Task: estimate the DFT (PBEsol) result for the (010) surface plane of CoNiCu4 (space group Cm) (6.1 Å slab).
Answer: γ_surf 2.16 J m-2

Task: estimate the DFT-LDA result for the (10-10) surface of KSrSb (space group P63/mmc) (20.0 Å film) (remark: doubtful: it includes the strain energy of another functional's geometry).
Answer: γ_surf 0.93 J m-2

Q: What does r²SCAN+rVV10 give for a neutral lead vacancy defect in K2PbZrTe4 (space group P2/m) (32-site supercell)?
A: The calculated widest band gap in the vicinity of the Fermi level is 0.634 eV and the calculated HOMO-LUMO gap is 0.000 eV.

Q: What does DFT (r2SCAN) give for the (100) surface plane of Ba2O (space group P4/nmm) (7.6 Å slab)?
A: The calculated VBM–CBM gap is 0.00 eV.

Q: What does N12 give for the (100) surface plane of Cd3SnSe4 (space group I-42m) (12.5 Å slab)?
A: The calculated VBM–CBM gap is 0.64 eV.

Task: estimate the DFT (r2SCAN) result for a neutral Pd vacancy (12-fold site) in CaYPd5Si2 (space group P4/mmm) (36-atom cell, from the pure elements).
Answer: E_form 1.75 eV

Q: What does hybrid DFT (HSE06) give for Mg3Pd4Sb (space group R-3m)?
A: The density of states within about 0.4 eV of the Fermi energy is 0.223 states/eV per atom.

Q: What does PET-OMAD-S (machine-learned potential) give for CuGa2AsSe2 (space group Cmc2_1)?
A: The E_f is -0.34 eV/atom.